Crystal; Symmetry; Theory; Remark; Lowest optical phonon at the zone centre (negative if imaginary) [cm⁻¹]
BeCd5Te6; P3m1; PBEsol; -; 19.27
MnRu2PdCo2; P4mm; rVV10; not the ground state; 87.15
Ba2PtPdPb4; Amm2; MACE-MPA-0 (machine-learned potential); -; 38.06
Fe9Co2Pd; P4/mmm; LDA; -; 133.1
Y5BSe4; I4/m; PBEsol; -; 89.97
TaAgCu4; F-43m; PBEsol; -; 103.3
LaCoZn; P-62m; SevenNet-0 (machine-learned potential); -; 52.93
PdRu6; R-3m; PBEsol; -; 65.93